Calculated properties

Calculations on interstitial Si in diamond cubic Si (space group Fd-3m) (charge +1, spin 1/2, about C3v symmetry, nucleus: Si with 5 Si at 2.35 to 2.47 Å, 2.41 Å from the atom with the most spin, mean of 3 alike) with PBEsol on HSE06 geometries (remark: this charge is never the stable one; the isotropic part lacks core polarization) yield an isotropic ²⁹Si hyperfine coupling a of -34.6 MHz and an axial ²⁹Si hyperfine coupling b (A∥ = a + 2b) of -2.66 MHz.